Calculated properties

hcp Mg by LDA → near-Fermi-level density of states (DOS, window half-width ≈ 0.2 eV) 0.369 states/eV per atom, average electron speed at the Fermi level 10.48 10⁵ m/s